First-principles data

Within r²SCAN+rVV10, Zn2Ti2SnO8 [C2/m] is found to have a hole mass (harmonic mean over directions) of 1.648 m_e. Zr4SiN5 [R-3m] was studied in DFT (PBEsol), where its volume equals 11.0 Å³/atom. Sn2ZrPbO6 [P4mm] was studied in DFT (PBEsol), where its electron effective mass equals 0.36 m_e. Y4Al5Zn [Amm2] (uniaxial [100] strain of +0.5%) was studied in r2SCAN meta-GGA, where its longest distance from Al to its first shell of neighbours equals 2.661 Å and its mean transverse strain equals -0.161 %. Within rVV10, CH7Al3O [P-1] is found to have an electron effective mass of 1.62 m_e. Within DFT (PBEsol), ordered AgCNTe0.75S0.25 [Pm] is found to have a volume of 24.0 Å³/atom. PbHfSiO5 [C2/c] (using the CaHfSiO5 cell parameters) was studied in HSE06 hybrid DFT, where its calculated band gap equals 4.56 eV. Within MACE-MPA-0 (machine-learned potential), VSn3S4Te4 [C2] is found to have a bulk modulus of 24 GPa. Within DFT (PBEsol), rock-salt CaO ((110)-plane biaxial strain: -3.6%) is found to have a hole mass (harmonic mean over directions) of 0.814 m_e, an energy relative to the unstrained cell of 29.91 meV/atom and a mean in-plane stress, positive in tension of -10.01 GPa. Within r2SCAN meta-GGA, half-Heusler VCoGe is found to have a bulk modulus of 193 GPa. RbReO4 [I41/a] (+3% biaxial strain in the (100) plane) was studied in DFT (PBEsol), where its volume equals 19.3 Å³/atom. Within HSE06 hybrid DFT, ordered Co3Al2.5Ga1.5 [Pm] (Pm ordered phase, 50% dissimilar pairs) (remark: doubtful: it includes the strain energy of another functional's geometry) is found to have an energy relative to the Pm order with 75% unlike pairs of 1.174 meV/atom. Zr3PtNiCuAl3 [P-6] was studied in MACE-MPA-0 (machine-learned potential), where its lowest optical phonon at the zone centre (negative if imaginary) equals 101.4 cm⁻¹. In the lab, unstrained SnSe (orthorhombic, distorted NaCl, Pnma) shows a hole mass of 0.15 m_e. Within rev-vdW-DF2, β-SnSe [Cmcm] (uniaxial [001] strain of +1%) (remark: doubtful: the gap is so narrow that the bands may be inverted) is found to have a hole mass (harmonic mean over directions) of 0.077 m_e. Mn3AuN [P-4m2] ((110)-plane biaxial strain: -1.5%) was studied in DFT (PBEsol), where its volume equals 11.5 Å³/atom. Within SevenNet-l3i5 (machine-learned potential), Sc3Cu2Ag3 [P-62m] is found to have an elastic constant C44 of 26.64 GPa, a Poisson's ratio (Hill average) of 0.356, a longitudinal speed of sound in a polycrystal of 4.180 km/s, a transverse speed of sound in a polycrystal of 1.976 km/s and an elastic Debye temperature of 249.7 K. VCo3Se6 [R-3] was studied in EV93, where its magnetic moment equals 0.20 μB/atom. ordered VRhGa0.5Al0.5 [P-6m2] was studied in optPBE-vdW, where its density of states within about 0.2 eV of the Fermi level equals 0.621 states/eV per atom. MgRuCuZn [Pmmm] (+3.6% (001) biaxial strain, out-of-plane dimension fixed) was studied in LAK, where its density of states within about 0.2 eV of the Fermi level equals 0.449 states/eV per atom and its mean Fermi velocity equals 4.268 10⁵ m/s. MoNi8 [I4/mmm] was studied in DFT (PBEsol), where its density of states within about 0.2 eV of the Fermi level equals 1.255 states/eV per atom. Y6CoBiSb [P-6] ((10-10)-plane biaxial strain: +3%) was studied in SCAN (remark: doubtful: the average over energy may be far from the value at the Fermi level itself, and can even change the other way), where its density of states within about 0.2 eV of the Fermi level equals 1.216 states/eV per atom. Within HSE06 hybrid DFT, BeCdHgSe3 [P3m1] ((0001)-plane biaxial strain: -1%) is found to have a calculated band gap of 1.18 eV. Within rVV10, Hf2WV2Se10 [P-3m1] is found to have a formation energy of -0.76 eV/atom. BaPbCo2O6 [P-6m2] (nonmagnetic calculation) was studied in DFT (PBEsol), where its volume equals 12.3 Å³/atom.